Computed values

crystal & space group & observed & theory & remark & formation energy from the elements [eV per atom] \\
\hline
diindium trisulfide & #12 & In2S3 (I41/amd): formation enthalpy = -355.8 kJ/mol (298 K) & SCAN+rVV10 & - & -0.74 \\
IrRu₅ & #189 & - & BEEF-vdW & - & -0.04 \\
CuTaHf & #107 & - & MS2 & doubtful: it includes the strain energy of another functional's geometry & 0.04 \\
Cd3SnTe4 & I-42m & - & r²SCAN & - & -0.39 \\
ZnZr₂Ag₂ & #139 & - & N12 & - & -0.09 \\
Ga₃Au₂Ca & #191 & - & GGA-PBEsol & - & -0.45 \\
MoZrHf₂C₄ & #47 & - & GGA-PBEsol & - & -0.72 \\
SnCdCu₂Se₃S & #8 & - & MS-PBEl & doubtful: it includes the strain energy of another functional's geometry & -0.31 \\
GeSi₂ & #156 & - & r2SCAN+SOC & - & 0.01 \\
Sn₂Sc & #63 & - & PET-OMAD-S (machine-learned potential) & - & -0.57 \\
BSF & #156 & - & PET-MAD-S 1.6+D3(BJ) (machine-learned potential) & - & -1.66 \\
Ni₃IrZr₂ & #166 & - & HSE & - & -0.51 \\
AlMoW₄ & #123 & - & rev-vdW-DF2 & doubtful: it includes the strain energy of another functional's geometry & 0.10 \\
InLuC₃N₆ & #161 & - & r²SCAN & - & -0.51 \\
Zn₂Cd₄Se₅Te & #156 & - & GGA-PBEsol & - & -0.52 \\
Li3Sc3Ag3Al2Ga & Imm2 & - & MACE-MPA-0 (machine-learned potential) & - & -0.31 \\